[GGA-PBEsol] V3Co (Pm-3n), -0.8% biaxial strain in the (001) plane: computed energy gap = 0.00 eV